DFT results

N2 Si1 Sr1 (P2₁/c) | the Bethe-Salpeter equation for an X-ray absorption spectrum (on r²SCAN's bands) (remark: at one of N's 2 sites) | BSE-calculated cross-section σ at the first peak of the nitrogen K-edge NEXAFS spectrum 1.52 Mb
Gd2 O5 Zr1 (Cmcm) | Boltzmann equation in the hybrid HSE06 (remark: without scattering by spins) | lattice thermal conductivity anisotropy ratio κ_max/κ_min at 300 K (BTE, HSE06) 1.61 | smallest eigenvalue of κ_lat (HSE06, phonon BTE, T = 300 K) 7.04 W/mK | HSE06 lattice thermal conductivity κ_lat at 300 K, averaged over x, y and z 9.46 W/mK
Mg1 Ru2 Sb1 (Fm3̄m) | Eliashberg theory (on r²SCAN's linear response, with PBEsol's spin-orbit correction) | linear specific heat coefficient γel (r2SCAN, incl. any SOC correction) 3.32 mJ/(mol K²) | Tc (anisotropic Eliashberg, r2SCAN, any SOC correction included) 0.0 K | electron-phonon interaction constant λ 0.14 | Tc (iso. Eliashberg, r2SCAN, incl. any SOC correction) 0.0 K | product λ⟨ω²⟩ of EPC constant and mean square phonon frequency in r2SCAN, with any SOC correction 65 meV² | electron-phonon-coupling-weighted log-average phonon energy 19.4 meV
SmCuSb2 (P4/nmm), (201) surface | DFT (PBEsol) | γ_surf 1.0 J/m^2